formula & case & functional & remark & base-10 logarithm of the uptake rate on W(110) relative to Si3N4 at 150 °C & base-10 logarithm of the uptake rate on W(110) relative to Si3N4 at 250 °C & base-10 logarithm of the uptake rate on W(110) relative to Si3N4 at 350 °C \\
\hline
bare W(110) versus amorphous Si3N4 with 4.3 NH2 and 4.3 NH per nm² & initial uptake of Mo(CO)6 after the inhibitor acetylacetone (enol) (100 Pa; a layer with a one-molecule gap in each cell wherever it stays), at 10 Pa precursor & transition-state theory on r2SCAN+rVV10 (no better than guessing on published processes) & this method missed its lab check on sticking probabilities; first steps on ideal surfaces, not a film's selectivity; one patch of a glass that a learned potential made; the slab has a lower form; this approach missed its lab check on selectivity; uptake on W(110) may be too high & 11.8 & 10.3 & 9.3 \\